Simulation summary

Task: estimate the DFT (r2SCAN) result for the orthorhombic LaNiInH2(010) surface [Amm2] (no spin).
Answer: work function 2.77 eV

Q: What does hybrid DFT (HSE06) give for olivine-type NaErGeO4 (remark: 4f levels left out)?
A: The calculated least direct gap is 5.65 eV and the calculated band gap with spin-orbit coupling is 5.52 eV.

Task: estimate the DFT (r2SCAN) result for monoclinic Ba2CrS4 [P21/m].
Answer: formation energy -1.77 eV per atom

Task: estimate the r2SCAN+rVV10 result for monoclinic InVO4 [C2/m].
Answer: formation energy -2.29 eV per atom

Q: What does r2SCAN+rVV10 give for trigonal Bi2MgO6 [P-31m]?
A: The volume is 12.7 Å³ per atom.

Task: estimate the r2SCAN+rVV10 result for tetragonal CaPdO2 [P4/mmm].
Answer: shear modulus 60 GPa and Young's modulus 156 GPa

Q: What does hybrid DFT (HSE06) give for orthorhombic Al3SiCN3 [Cmc21]?
A: The calculated least direct gap is 4.69 eV.

Task: estimate the DFT (r2SCAN) result for monoclinic La6Ac2O10NF [Pm].
Answer: energy above competing phases 28 meV/atom and cohesive energy 6.73 eV/atom